Simulation summary

## Fe(SeO3)F [P2_1/c, No. 14]
r²SCAN+U results
CBM effective mass: 44.00 mₑ

## C4H2O4N2 [P21/c]
r²SCAN+rVV10 results
CBM effective mass: 2.10 mₑ

## CaLuCuSeS2 [Cmcm, No. 63]
r2SCAN results
CBM effective mass: 0.70 mₑ

## YCrIrO6 [P-31c, No. 163]
r²SCAN+U results
CBM effective mass: 8.00 mₑ

## RuGa2 [Fddd, No. 70]
r2SCAN results
CBM effective mass: 1.90 mₑ

## Tl6SnCl8 [R-3, No. 148]
r²SCAN+rVV10 results
CBM effective mass: 1.20 mₑ

## Rb2Au2ZrSe4 [C222, No. 21]
r²SCAN+rVV10 results
CBM effective mass: 0.28 mₑ

## BaAgI3 [C2/m]
r²SCAN+rVV10 results
CBM effective mass: 0.50 mₑ